Calculated properties

Crystal, System, Theory, Remark, Enthalpy change of the reaction at 298 K [eV]
reaction Ru(EtCp)2(g) + 37/3 O3(g) → Ru(s) + 14 CO2(g) + 9 H2O(g), -, ωB97M-V with measured sublimation enthalpies, this method missed its lab check, -102.49
"conversion of one MoCl4(g) with 2 CH3OH(g) to Mo(s), releasing 2 HCHO(g) and 4 HCl(g)", -, ωB97M(2) with measured sublimation enthalpies, the same calculation in ωB97M-V missed its lab check, 1.61
reaction Rh(C2H4)2(acac)(g) + 9/4 HCHO(g) → Rh(s) + 7/2 C2H4(g) + 17/4 CO(g) + 11/4 H2(g), acac: acetylacetonate, CCSD(T) with measured sublimation enthalpies, -, 2.11
the reaction Ir(CH2CHCHCH2)Cp(g) + 9 NH3(g) → Ir(s) + 9 HCN(g) + 29/2 H2(g), -, ωB97M(2) with measured sublimation enthalpies, the same calculation in ωB97M-V missed its lab check, 14.97